First-principles data

V substituting for Ta in HfTaSnSe6 in P3m1 (1 in 4) was studied in PBEsol+DMFT, where its largest long-lived d-shell local moment in the paramagnetic state equals 2.582 Bohr magnetons and its max. instantaneous d moment equals 2.849 Bohr magnetons.